PET-OMat-S (machine-learned potential) predicts that SrEuCu₂As₂ (P-3m1) has a volume of 22.0 Å³/atom.
HSE06 hybrid DFT gives InB₂P₃ (P3m1) (remark: doubtful: the cell is unstable against strain in DFT) an elastic constant C11 of 223.3 GPa, an elastic constant C12 of 68.05 GPa, an elastic constant C13 of 2.56 GPa, an elastic constant C33 of 26.36 GPa and an elastic constant C44 of -14.39 GPa.